Calculated properties

## Ga6KNa3 (space group No. 107)
DFT (r2SCAN) results
remark: doubtful: the cell and its end members may not have kept one structure
mixing energy relative to K2Ga3 and Na2Ga3 in the I4/mmm structure: 10.08 meV atom⁻¹